| crystal | space group | theory | reflectivity (450 nm) [%] | reflectivity (550 nm) [%] | reflectivity (633 nm) [%] | reflectivity (650 nm) [%] |
|---|---|---|---|---|---|---|
| La₃AgGa₂ | P4/mmm | r²SCAN | 57 | 62 | 62 | 62 |
| CaZnSi2 | Cmcm | r²SCAN | 46 | 52 | 57 | 58 |
| C14 ZrV₂ | - | r²SCAN | 59 | 62 | 65 | 64 |
| La₂Ir₄InSn₃ | P4̄m2 | r²SCAN | 49 | 50 | 49 | 49 |
| ScFeGa | Imma | r²SCAN | 44 | 50 | 54 | 54 |
| Hf₂NiSi₃ | Fmmm | r²SCAN | 51 | 50 | 50 | 49 |
| BaPdZn₂ | R3̄m | r²SCAN | 44 | 59 | 61 | 62 |
| Ni2RhGa | P4/mmm | r²SCAN | 58 | 60 | 57 | 57 |
| Ba4PdPtCl2 | P2/m | r²SCAN+rVV10 | 23 | 23 | 22 | 22 |
| CaYZn₂ | Fm3̄m | r²SCAN | 52 | 48 | 44 | 44 |
| LaAu₂Ge₃ | I4/mmm | r²SCAN | 57 | 58 | 52 | 51 |
| Zr₂Zn₃ | P4/mbm | r²SCAN | 50 | 61 | 58 | 58 |
| TiAg₄Zn₅ | P4/mmm | r²SCAN | 60 | 65 | 64 | 64 |
| La4Br5Cl | C2/m | r²SCAN+rVV10 | 21 | 33 | 44 | 46 |
| Y₄NiIn | F4̄3m | r²SCAN | 55 | 56 | 51 | 50 |
| YHf₂Pd₉ | P4/mmm | r²SCAN | 63 | 60 | 56 | 55 |
| Ag₃Au₂Sn | Fddd | r²SCAN | 66 | 70 | 73 | 74 |
| Sr₂NiCu₃Si₂ | P3m1 | r²SCAN | 42 | 50 | 55 | 56 |
| NiSc6Se5 | C2/m | r²SCAN | 31 | 26 | 28 | 29 |
| ZrPd₈Al₂ | Immm | r²SCAN | 57 | 51 | 56 | 56 |
| NpIr₂ | Fd3̄m | r²SCAN | 60 | 61 | 66 | 66 |
| Li5Cu4P6 | Immm | r²SCAN | 32 | 23 | 20 | 20 |
| LaNi₂Ir | R3m | r²SCAN | 51 | 55 | 60 | 61 |
| Zr₃CdH | Pm3̄m | r²SCAN | 43 | 50 | 65 | 65 |